When RbCuMnI4 (space group I-4) is calculated with r2SCAN+U, the largest atomic magnetic moment is 4.52 Bohr magnetons, the saturation magnetization is 0.00 T and the energy of the lowest non-ferromagnetic order relative to the ferromagnetic state is -1.5 meV per magnetic atom.